First-principles data

Ta2SiC (P4/mmm) by DFT (LDA) (remark: doubtful: it includes the strain energy of another functional's geometry) → mixing energy relative to TaC and TaSi in the Fm-3m structure 466.0 meV per atom